DFT results

With HSE06 (partly with r²SCAN force constants) + T-matrix and Boltzmann transport, we obtain for a H interstitial defect in cubic boron monoarsenide (-1 charge state, 1 × 10²⁰ defects per cm³, at 300 K within the relaxation time approximation, excluding scattering by free carriers) (remark: the same calculation in r2SCAN missed its lab check on dopants that give free carriers; from a small supercell, whose images affect the defect strongly) a frequency below which phonons contribute 50% of κL of 3.5 THz and a MFP below which phonons contribute 50% of the lattice thermal conductivity of 250 nm.